Simulation summary

Crystal; Symmetry; Case; Theory; Remark; Result
zinc-blende GaAs; F-43m; Hf_Ga, in the q = +1 charge state; r²SCAN; -; on-site force constant of Hf (in any direction) 14.1 eV/Å²
cubic BAs; F-43m; Hf on B's site, charge +1, Hf relaxed off the site; PBEsol; from a small supercell, whose images affect the defect strongly; "on-site force constant of Hf (softest direction) 6.4 eV/Å²; on-site force constant of Hf (intermediate direction) 25.4 eV/Å²; on-site force constant of Hf (stiffest direction) 25.4 eV/Å²"
alpha-GaN; -; Hf_Ga, in the q = +1 charge state; HSE06; from a small supercell, whose images affect the defect strongly; "on-site force constant of Hf (softest direction) 27.5 eV/Å²; on-site force constant of Hf (intermediate direction) 32.3 eV/Å²; on-site force constant of Hf (stiffest direction) 32.3 eV/Å²"
wurtzite BeO; -; Hf_Be, in the q = +2 charge state; PBEsol; rough, as a distortion around the defect is nearly unstable; "on-site force constant of Hf (softest direction) 32.0 eV/Å²; on-site force constant of Hf (intermediate direction) 42.4 eV/Å²; on-site force constant of Hf (stiffest direction) 42.4 eV/Å²"
diamond cubic Si; Fd-3m; Hf_Si, uncharged defect, hafnium relaxed away from the ideal site; HSE06; from a small supercell, whose images affect the defect strongly; "on-site force constant of Hf (softest direction) 4.9 eV/Å²; on-site force constant of Hf (intermediate direction) 17.5 eV/Å²; on-site force constant of Hf (stiffest direction) 17.5 eV/Å²"